[PBE+D3] Na₅AgF₆ [#10], +2.4% uniaxial strain along [100], other dimensions held: mean electron effective mass = 0.70 m_e
[GFN1-xTB (tight binding)] WMo₃S₈ [#187], +1.5% uniaxial strain along [11-20], other dimensions held: mean electron effective mass = 0.84 m_e
[LAK] LaLuSc₂O₆ [#164], -0.5% biaxial strain in the (0001) plane: mean electron effective mass = 0.93 m_e
[DFT (PBEsol)] Sr₂ZrTiO₆ [#25], at 2 GPa: mean electron effective mass = 1.85 m_e
[PBE+D3(BJ)] Bi₄S₃Te₃ [#160], +2% uniaxial strain along [1-100], other dimensions held (remark: doubtful): mean electron effective mass = 0.26 m_e
[DFT-LDA] GaB3N2P2 [P3m1], on the lattice of AlB3N2P2: mean electron effective mass = 0.32 m_e
[DFT (PBE)] Ge₅SnN₈ [#6], -0.5% biaxial strain in the (100) plane: mean electron effective mass = 0.20 m_e
[r2SCAN meta-GGA] BaSb₂Te₄, nanosheet: mean electron effective mass = 0.13 m_e
[GFN1-xTB (tight binding)] GeSi5C6 [P3m1]: mean electron effective mass = 0.66 m_e
[DFT (PBE)] ZrTi3O8 [Cm] (remark: doubtful): mean electron effective mass = 2.26 m_e
[DFT (PBEsol)] Bi2In2SeTe5, sheet (remark: doubtful): mean electron effective mass = 0.31 m_e
[AM05] SrTiO₃ [#194]: mean electron effective mass = 0.63 m_e; vs measured: SrTiO3 (phase not stated): electron mass = 5.1 m_e (7.5e+19 carriers per cm³, 4.2 K, density-of-states, all ellipsoids, n-type hydrogen-reduced, magnetic susceptibility)